When a neutral Te vacancy (site 3 of 5) in BiSb3SeTe5 [Cm] (30-atom cell) is calculated with PBE+D3(BJ), the theoretical largest energy gap near the Fermi level is 0.260 eV and the theoretical ε(lowest unoccupied) − ε(highest occupied) is 0.260 eV.
When the neutral aluminum self-interstitial (Al_i) in MoAl12 intermetallic [Im-3] (simulation box of 26 atoms) is calculated with GGA-PBE, the maximum displacement of a host atom from its unrelaxed position is 2.273 angstrom.
We ran rev-vdW-DF2 on a phosphorus-on-selenium substitution (P_Se) (site 1 of 4) in ordered W0.5Mo0.5SeTe [P3m1] (1/12 substitution) and found that its a is 3.418 angstrom, its unit-cell parameter c is 26.89 angstrom, its average bond length at the dopant site (3 nearest neighbors) is 2.414 angstrom and its change in average atomic volume is -0.787 %.
We ran LDA (VWN) on the (010) surface of VWSi4 [Cmmm] (15.6 Å film) (remark: doubtful: it includes the strain energy of another functional's geometry) and found that its surface energy per unit area is 2.62 J/m².
We ran GGA-PBE on the neutral antimony vacancy (V_Sb) in ordered AlAs0.5Sb0.5 [R3m] (28-atom supercell, elemental reference states) and found that its ΔEf is 2.91 eV.
We ran GGA-PBE on the (010) surface of HfSn3O8 [Cmmm] (6.9 Å film) and found that its E_vac − E_CBM is 5.93 eV.
When a two-dimensional crystal of tin lead oxide SnPbO2 [P4/nmm] (thickness 1 layer) is calculated with r²SCAN (remark: doubtful), the E_vac − E_CBM is 1.48 eV.
We ran HSE06@PBE on a two-dimensional crystal of BiSb3S3Te3 [Cm] (thickness of 2 layers) (remark: doubtful: the step to a band edge, which was taken from another method's bands, may not hold here) and found that its E_vac − E_CBM is 5.38 eV.
We ran MACE-MPA-0+D3(BJ) (machine-learned potential) on a (100) slab of ordered Ge0.5Si0.5O2 [P-42_1m] (8.7 Å thick film) and found that its surface energy per unit area is 1.39 J/m².
We ran WC on ordered In0.25Ga0.75Sb0.25P0.75 [R3m] (remark: doubtful: the gap is so narrow that the bands may be inverted) and found that its average electron effective mass is 0.07 m_0.
When a (11-20) slab of MgPbSSe [R3m] (8.0 Å thick film) is calculated with HSE06@PBE, the E_vac − E_CBM is 3.06 eV.
We ran GGA-PBE on a (11-20) slab of NiFe intermetallic [P-6m2] (6.2 Å thick film) and found that its total magnetic moment per atom is 1.76 μ_B/atom.